Within transition-state theory on r2SCAN+rVV10, the reaction [C5H7O2]* + Mo(NMe2)4 → NMe2* + [C5H7O2]Mo(NMe2)3 (Mo(NMe2)4 = tetrakis(dimethylamido)molybdenum) at a full inhibitor layer of acetylacetone (enol) (bound by Hacac + NH2* → C5H7O2* + NH3; 3.4 per nm²) on amorphous Si3N4 with 4.3 NH2 and 4.3 NH per 100 Å² of surface (1.16 nm² periodic slab, gas held at 10 Pa) (remark: not checked against measurements; from a constrained structure, not a true saddle; its edge-sharing tetrahedra may be unusually reactive; one patch of a glass that a learned potential made; the slab has a lower form; with estimated vibrations) is found to have a Arrhenius activation energy of the reaction from the adsorbed state (250 °C) of 5.46 eV, a log10 of the prefactor of the reaction from the adsorbed state in s⁻¹ (250 °C) of 13.1, a log10 of the rate constant of the reaction from the adsorbed state in s⁻¹ (250 °C) of -39.6 and a log10 of the reaction probability per collision (250 °C) of -50.6.
Within transition-state theory on rev-vdW-DF2//r2SCAN+rVV10, the reaction [CH2O3S]H* + RuO4 → [CH2O3S]ORuO2(OH)* at a full inhibitor layer of methanesulfonic acid (bound by MeSO3H + OH* → CH3SO3* + H2O; 3.4 per nm²), less one molecule per cell, on amorphous SiO2 with 4.1 OH per nm² (1.45 nm² cell, gas at 10 Pa) (remark: not checked against measurements; an unconfirmed saddle; one patch of a glass that a learned potential made; the slab has a lower form; with estimated vibrations) is found to have a Arrhenius activation energy of the reaction from the adsorbed state (250 °C) of 1.36 eV, a log10 of the rate constant of the reaction from the adsorbed state in s⁻¹ (250 °C) of -1.5, a log10 of the reverse rate constant in s⁻¹ (250 °C) of -1.2 and a log10 of the reaction probability per collision (250 °C) of -13.4.
Within transition-state theory on rev-vdW-DF2//r2SCAN+rVV10, the reaction Ru(tmm)(CO)3 → Ru(tmm)(CO)2* + CO* (Ru(tmm)(CO)3 = tricarbonyl(trimethylenemethane)ruthenium) at a full inhibitor layer of ethanethiol (bound by EtSH → C2H5S* + ½ H2; 6.3 per nm²), less one molecule per cell, on clean Ru(0001) (1.57 nm² periodic slab, gas held at 10 Pa) (remark: not checked against measurements; from a constrained structure, not a true saddle; the inhibitors move aside, over an unknown barrier; the top may be a constrained point on the way into the layer; with estimated vibrations) is found to have a Arrhenius activation energy of the reaction from the adsorbed state (250 °C) of 2.07 eV, a log10 of the rate constant of the reaction from the adsorbed state in s⁻¹ (250 °C) of -7.1 and a log10 of the forward rate per site in s⁻¹, ignoring the reverse reaction (250 °C) of -17.9.
The reaction MoF6 → MoF5* + F* on W(110)-(2×1)-O (0.5 ML, threefold hollow sites) (1.13 nm² periodic slab, gas held at 10 Pa) was studied in transition-state theory on r2SCAN+rVV10 (remark: this method missed its lab check on sticking probabilities; includes a rearrangement of the surface), where its Arrhenius activation energy of the reaction from the adsorbed state (250 °C) equals 0.09 eV, its log10 of the prefactor of the reaction from the adsorbed state in s⁻¹ (250 °C) equals 12.7, its log10 of the rate constant of the reaction from the adsorbed state in s⁻¹ (250 °C) equals 11.9 and its log10 of the forward rate per site in s⁻¹, ignoring the reverse reaction (250 °C) equals 4.2.